First-principles data

At the r2SCAN level, lithium disilicate [Ccc2] shows a largest squared electromechanical coupling factor for thickness-shear vibration of 7.3 %, a max. e31,f (clamped film) of 0.55 C/m² and a maximum energy harvesting figure of merit of 6.2 GPa. At the r2SCAN+rVV10 and r2SCAN level, BaSrMgAsP [Cmc21] shows a largest squared electromechanical coupling factor for thickness-shear vibration of 10.4 %, a max. e31,f (clamped film) of 0.84 C/m² and a maximum energy harvesting figure of merit of 5.1 GPa. At the r2SCAN level, germanium(IV) sulfate [R3] shows a largest squared electromechanical coupling factor for thickness-shear vibration of 2.2 %, a max. e31,f (clamped film) of 0.44 C/m² and a maximum energy harvesting figure of merit of 3.1 GPa. At the r2SCAN level, YNb3(PO4)6 [R3] shows a largest squared electromechanical coupling factor for thickness-shear vibration of 0.2 %, a max. e31,f (clamped film) of 0.16 C/m² and a maximum energy harvesting figure of merit of 0.27 GPa. At the r2SCAN+U and HSE06 level, NiMnP2O7 [C2] shows a largest squared electromechanical coupling factor for thickness-shear vibration of 19.1 %, a max. e31,f (clamped film) of 1.77 C/m² and a maximum energy harvesting figure of merit of 23.8 GPa. According to r2SCAN+U and HSE06, Fe5Si3O12 [Cc] has a largest squared electromechanical coupling factor for thickness-shear vibration of 0.1 %, a max. e31,f (clamped film) of 0.09 C/m² and a maximum energy harvesting figure of merit of 0.05 GPa. At the r2SCAN level, BiCu3S3 [P212121] shows a largest squared electromechanical coupling factor for thickness-shear vibration of 2.2 %, a max. e31,f (clamped film) of 0.23 C/m² and a maximum energy harvesting figure of merit of 0.46 GPa. According to r2SCAN, germanium monoxide [P212121] has a largest squared electromechanical coupling factor for thickness-shear vibration of 4.8 %, a max. e31,f (clamped film) of 0.53 C/m² and a maximum energy harvesting figure of merit of 2.3 GPa.